## clean ruthenium (0001) surface, reaction Ru(tmm)(CO)3 → Ru(tmm)(CO)2* + CO* (Ru(tmm)(CO)3 = tricarbonyl(trimethylenemethane)ruthenium) at a full inhibitor layer of butyl(dimethylamino)dimethylsilane (bound by SiMe2(nBu)(NMe2) → SiC8H20N* + ½ H2; 1.9 per nm²), in-plane cell area 1.57 nm²
optB88-vdW//r2SCAN+rVV10 results
remark: not checked against measurements; the inhibitors move aside, over an unknown barrier
reaction energy (from the separated reactants to the adsorbed products): -2.92 eV

## β-Si3N4(0001) with 6.0 OH and 6.0 NH per nm², carrying the product of O-H* + Ru(cymene)(chd) → O-Ru(cymene)(chd·H)*, reaction Ru(cymene)(chd·H)* + H2 → RuH(cymene)* + chd·H2, in-plane cell area 1.50 nm²
r2SCAN+rVV10 results
remark: not checked against measurements; the slab has a lower form
reaction energy (from the separated reactants to the adsorbed products): -0.31 eV
reaction energy (from the separated reactants to the separated products): 0.19 eV
reaction energy (from the separated reactants to the separated products, with the surface annealed): 0.06 eV
desorption energy of the gaseous product: 0.50 eV

## clean tungsten (110) surface, reaction [C3H4F3S]* + HfCl4 → Cl* + [C3H4F3S]HfCl3 at a full inhibitor layer of CF3C2H4SH (bound by CF3C2H4SH → C3H4SF3* + ½ H2; 6.1 per nm²), less one molecule per cell,, in-plane cell area 1.48 nm²
optB88-vdW//r2SCAN+rVV10 results
remark: not checked against measurements; the reference layer relaxed to a lower form
reaction energy (from the separated reactants to the adsorbed products): 0.45 eV
reaction energy (from the separated reactants to the separated products): 1.27 eV

## clean (100) surface of TiN, reaction MoO2Cl2 → MoO2Cl* + Cl* at a full inhibitor layer of 1,3-diisopropylimidazol-2-ylidene (bound by IiPr → C9H15N2* + ½ H2; 1.7 per nm²), in-plane cell area 1.78 nm²
optB88-vdW//r2SCAN+rVV10 results
remark: not checked against measurements; its electronic state is in doubt
reaction energy (from the separated reactants to the adsorbed products): -3.19 eV

## O-MoO2Br*-bearing amorphous MoO3 surface (4.1 OH per nm², representing native MoOx) formed by O-H* + MoO2Br2 → O-MoO2Br* + HBr, reaction MoO2Br* + H2 → MoHOBr(OH)*, in-plane cell area 1.46 nm²
rev-vdW-DF2//r2SCAN+rVV10 results
remark: not checked against measurements; one patch of a glass that a learned potential made; the precursor's own reaction is doubtful; the reference surface relaxed to a lower form
reaction energy (from the separated reactants to the adsorbed products): 0.42 eV

## W native oxide, modeled as a-WO3 with 4.1 OH/nm², reaction O-[C5H13O2Si]* + MoCl5 → O-MoCl4* + [C5H13O2Si]Cl at a full inhibitor layer of trimethoxy(propyl)silane (bound by Si(nPr)(OMe)3 + H* → SiC5H13O2* + CH4O; 2.0 per nm²), less one molecule per cell,, in-plane cell area 1.46 nm²
rev-vdW-DF2//r2SCAN+rVV10 results
remark: not checked against measurements; one patch of a glass that a learned potential made
reaction energy (from the separated reactants to the adsorbed products): -0.17 eV

## clean molybdenum (110) surface, reaction [C6H5N]H* + Si(NCO)4 → [C6H5N]Si(NCO)3* + HNCO at a full inhibitor layer of aniline (bound by aniline → C6H6N* + ½ H2; 2.6 per nm²), in-plane cell area 1.54 nm²
optB88-vdW//r2SCAN+rVV10 results
remark: not checked against measurements
reaction energy (from the separated reactants to the adsorbed products): 0.24 eV
reaction energy (from the separated reactants to the separated products): 0.05 eV

## amorphous HfO2 with 6.7 OH per 100 Å² of surface, reaction C8H11O3Si* + H2O → C8H12O3Si + OH* at a full inhibitor layer of trimethoxy(phenyl)silane (bound by SiPh(OMe)3 + H* → SiC8H11O2* + CH4O; 2.5 per nm²), in-plane cell area 1.19 nm²
rev-vdW-DF2//r2SCAN+rVV10 results
remark: r2SCAN+rVV10 missed its lab check on layers' densities and losses; one patch of a glass that a learned potential made
reaction energy (from the separated reactants to the adsorbed products): 0.41 eV
reaction energy (from the separated reactants to the separated products): 0.81 eV
desorption energy of the gaseous product: 0.39 eV